Simulation summary

| formula | method | remark | migration barrier of the pair of substitutional Zr and a vacancy on Mo sites [eV] |
|---|---|---|---|
| Zr diffusion in Mo (bulk) | GGA-PBEsol | the same calculation in r2SCAN missed its lab check | 1.35 |